[TASK] hexachlorobenzene (C6Cl6), biaxial ε∥ = +1%, (100) plane (remark: doubtful): harmonic average of the effective mass of holes over crystal directions = 4.163 mₑ